{"compound": "B adlayer on the Pt(111) surface", "system": "1.29 nm² cell", "method": "RPBE//rev-vdW-DF2", "remark": "the surface itself rearranges; lies above a mixture of thinner and denser layers in rev-vdW-DF2; may be far too high, as forms that rebuild the surface were set aside", "average formation energy per adsorbate with respect to BH3 and H2 gases, 11.7 adsorbates/nm² [eV]": -1.19, "average formation energy per adsorbate with respect to BH3 and H2 gases, 16.3 adsorbates/nm² [eV]": -1.02}
{"compound": "amorphous phase of In-Ga-Zn-O with 1:3:2 cation stoichiometry", "system": "O atom (bonded to 1 Ga and 2 Zn at 1.82 to 2.05 Å), defect-free, quenched sample 3", "method": "r2SCAN meta-GGA", "remark": "such values missed their lab check; a learned potential made the glass", "C_Q(¹⁷O) [MHz]": 4.56, "quadrupolar asymmetry": 0.55}